[Pd(C10H12N2O8)]2- in aqueous media, square planar, singlet, ligand bound by 2 amine N and 2 carboxyl O; ligand, in any protonation state: ethylenediaminetetraacetate by B3LYP-D4/C-PCM with 12 explicit outer waters -> mean Pd–N_amine distance 2.034 Å, average bond distance between Pd and the carboxyl O of the ligand 2.054 Å, number of solute–H···OH₂ hydrogen bonds to the outer waters 0.00, H-bond count with outer waters (solute as acceptor) 10